Simulation summary

Compound, Symmetry, System, Theory, Remark, Surface energy [J/m²]
Ru2Pt3, R-3m, "(10-11) face, 7.0 Å film", DFT-r2SCAN, -, 2.4
ZrTiN, Pmn21, "(100) surface, 7.9 Å film", DFT (LDA), doubtful: it includes the strain energy of another functional's geometry, 2.8
Ba4CaAg, P4/mmm, "(110) face, 5.8 Å film", PET-OMAD-S (machine-learned potential), -, 0.3
Hf3Rh2NiGa3, P-62m, "(10-10) surface, 12.3 Å film", r2SCAN+rVV10, -, 2.5
Sc2GaSn3, I41/amd, "(001) face, 22.6 Å film", HISS, doubtful: it includes the strain energy of another functional's geometry, 1.0
K2NaBi, P63/mmc, "(10-10) face, 14.8 Å film", DFT-PBEsol, -, 0.5
CoCu2, I4/mmm, "(001) face, 22.0 Å film", DFT-r2SCAN, doubtful: it includes the strain energy of another functional's geometry, 1.8
NaLaTiO4, P4/nmm, "(100) face, 9.4 Å film", DFT-PBEsol, -, 0.9
Zr5RhZn4, P4/mmm, "(110) surface, 9.4 Å film", PET-OMat-S (machine-learned potential), -, 1.5
Fr2RbSb, P63/mmc, "(0001) surface, 12.0 Å film", r2SCAN+D3(BJ), -, 0.2
Au5Cu6Zn, Immm, "(001) face, 11.8 Å film", DFT-HSE06, doubtful: it includes the strain energy of another functional's geometry, 1.1
Mg2Cd2S3Te, R3m, "(11-20) face, 8.4 Å film", MACE-MPA-0 (machine-learned potential), -, 0.3
ScO, R-3m, "(11-20) face, 4.9 Å film", WC, doubtful: it includes the strain energy of another functional's geometry, 1.4
AuCu8, I4/mmm, "(110) surface, 10.9 Å film", EAM (force field), -, 1.5
Ru2NiCu5, P3m1, "(11-20) face, 5.1 Å film", PET-OMat-S (machine-learned potential), -, 1.9
Y3Fe2B2N3, I4/mmm, "(100) surface, 3.4 Å film", DFT (LDA), doubtful: it includes the strain energy of another functional's geometry, 2.5
RhCo3Ni2, P3m1, "(11-20) face, 5.1 Å film", DFT-r2SCAN, -, 2.4
CaBi, P4/mmm, "(110) face, 5.2 Å film", PET-MAD-S 1.6 (machine-learned potential), -, 0.6
V4Cr2Mn3, P-3m1, "(11-20) face, 8.0 Å film", DFT-r2SCAN, -, 3.4
Sr2As, I4/mmm, "(100) face, 4.8 Å film", PBEsol+D3(BJ), doubtful: it includes the strain energy of another functional's geometry, 0.6
BaSn2Te3, P-1, "(010) face, 14.0 Å film", HSE12s, doubtful: it includes the strain energy of another functional's geometry, 0.2
AgCd2GaSe4, Cm, "(010) face, 6.3 Å film", DFT-r2SCAN, -, 0.3
Mn2Ge, P63/mmc, "(10-10) face, 14.2 Å film", SevenNet-0 (machine-learned potential), -, 1.4
VRuGa, I4mm, "(100) face, 10.5 Å film", PET-OMat-S (machine-learned potential), -, 2.3